Simulation summary

Q: What does revPBE give for Pb2SSe (space group P3m1) (remark: without LO-TO splitting)?
A: The highest phonon wavenumber at q = 0 (without LO–TO splitting) is 189 cm-1.

Task: estimate the PBEsol result for LuAu2 (space group I4/mmm) (remark: without LO-TO splitting).
Answer: highest phonon wavenumber at q = 0 (without LO–TO splitting) 135 cm-1